First-principles data

| formula | space group | case | functional | remark | result |
|---|---|---|---|---|---|
| BiCu2Ba2As | P-6m2, no. 187 | 1/1 SL | r2SCAN | - | density of states within about 0.4 eV of the Fermi level 0.224 states/eV per atom |
| Ga2Al2Co2Mn | P4mm, no. 99 | 1/1 SL | LDA | - | density of states within about 0.4 eV of the Fermi level 0.658 states/eV per atom; spin polarisation near the Fermi level -32.02 %; largest spin moment on one atom 1.323 μB; magnetocrystalline anisotropy (positive for an easy axis) 0.009 meV/atom; magnetocrystalline anisotropy per volume (positive for an easy axis) 0.116 MJ/m³; orbital moment of the most magnetic element 0.038 μB |
| NiFeRh2Zr8 | P422, no. 89 | 1/1 SL | PBEsol | - | formation energy -0.41 eV per atom |
| InScTe2 | P-3m1, no. 164 | 1/1 SL | HSE06 | - | calculated band gap 0.00 eV |
| Co2Ru2MoNb | P-6m2, no. 187 | 1/1 SL | r²SCAN-L | doubtful: the average over energy may be far from the value at the Fermi level itself, and can even change the other way | density of states within about 0.4 eV of the Fermi level 0.698 states/eV per atom |
| IrMnHf2 | Fm-3m, no. 225 | - | PBEsol+DMFT | - | largest lasting moment of a d shell in the paramagnet 0.105 μB; largest instantaneous moment of a d shell 1.726 μB; mass enhancement of the quasiparticles 1.149 |
| AgCuCs3I | Pmma, no. 51 | 2/2 SL | r2SCAN | - | volume 45.0 Å³ per atom |
| Cr2Co2SiGe | P-6m2 | 1 + 1 superlattice | LAK | - | density of states within about 0.4 eV of the Fermi level 0.522 states/eV per atom; spin polarisation near the Fermi level 14.38 %; largest spin moment on one atom 2.630 μB |
| Cu2AlB2 | Cmmm | - | r2SCAN | - | formation energy 0.20 eV per atom |
| La2VWN4 | P4/mmm | 1 + 1 superlattice | HSE06 | - | formation energy -1.13 eV per atom |
| Ti2CdC | R-3m, no. 166 | - | r2SCAN | - | reflectance at 589 nm 49.86 %; refractive index at 589 nm 2.913; extinction coefficient at 589 nm 2.816; refractive index at 193 nm 1.325; extinction coefficient at 193 nm 2.287 |
| β-divanadium nitride | P-31m, no. 162 | - | HSE06 | - | volume 10.1 Å³ per atom |
| ZrTiSi2 | Pmn21 | - | r2SCAN | - | density of states within about 0.4 eV of the Fermi level 0.340 states/eV per atom |
| Cu2AuGaSe4 | I-42m | - | TASK | - | density of states within about 0.4 eV of the Fermi level 0.549 states/eV per atom |
| V3Hf | P4/nmm, no. 129 | - | PBEsol | - | calculated band gap 0.00 eV |
| RuSc2 | P4/mmm, no. 123 | - | r2SCAN | - | density of states within about 0.4 eV of the Fermi level 0.853 states/eV per atom |